MgFe4(PO4)4 (P-1) by r2SCAN+U -> B_0 45 GPa